Calculated properties

With DFT-PBE, we obtain for ZnNaF3 in Pm-3m, No. 221 an electron effective mass m* of 0.46 m_e.

Calculations on CsAu in Pm-3m with DFT (LDA) yield an electron effective mass m* of 0.21 m_e.

With PBE+D3, we obtain for rock salt LiI (under biaxial strain of +1.5% in the (001) plane, other dimensions fixed) an electron effective mass m* of 0.29 m_e.

Calculations on stishovite (SiO2) in P42/mnm, No. 136 (under an applied pressure of 16 GPa) with DFT-PBEsol yield an electron effective mass m* of 0.48 m_e. Measurements on SiO2 (amorphous) find an electron mass of 0.5 m_e (film, tunnelling effective mass, thermally grown thin oxide, Fowler-Nordheim tunnelling).

With DFT (LDA), we obtain for PdK2Br4 in P4/mmm, No. 123 (+2% uniaxial strain parallel to [001]) an electron effective mass m* of 0.63 m_e.

Calculations on sellaite (MgF2) (under an applied pressure of 2 GPa) with PBE+D3(BJ) yield an electron effective mass m* of 0.53 m_e.

With PBEsol+D3(BJ), we obtain for ordered Mg0.75Zn0.25O in Pm-3m, No. 221 (under biaxial strain of -3% in the (001) plane) an electron effective mass m* of 0.29 m_e.

With WC, we obtain for Ga2AlBN4 in P-42m an electron effective mass m* of 0.29 m_e.